First-principles data

Formula	Symmetry	Case	Functional	CBM depth below vacuum [eV]
InBAs2(11-20) surface	R3m	thickness t = 7.5 Å	revPBE+D3(BJ)	4.1